Simulation summary

* CsCl-type ruthenium monosilicide in Pm-3m, no. 221: GGA-PBE volume per atom 13 Å3/atom
* CdZnSe2 in P-4m2: Stillinger-Weber (force field) volume per atom 25 Å3/atom